formula & space group & theory & remark & result \\
\hline
hexagonal AgCu₆Si & P6̄m2 & TM & doubtful: it includes the strain energy of another functional's geometry & E_form -0.02 eV per atom \\
WCoNiSi3 & Pmm2 & HISS & - & density of states within about 0.4 eV of the Fermi energy 0.379 states/eV per atom \\
monoclinic Mg₂ZrO₄ & C2/m & SCAN+rVV10 & - & CBM effective mass 0.76 mₑ \\
monoclinic InGaAlSb₂As & Cc & HSE06 hybrid DFT & - & mean separation ⟨d⟩ between arsenic and its 4 closest neighbors 2.535 Å; mean separation ⟨d⟩ between antimony and its 4 closest neighbors 2.715 Å \\